Computed values

When interstitial Mo in 4H-SiC [P63mc] is calculated with DD-RSH-CAM, the d_NN(Mo–C) at q = +3 is 2.11 angstrom, the d_NN(Mo–C) at q = +2 is 2.14 angstrom, the d_NN(Mo–Si) at q = +1 is 2.18 angstrom and the d_NN(Mo–Si) at q = 0 is 2.19 angstrom.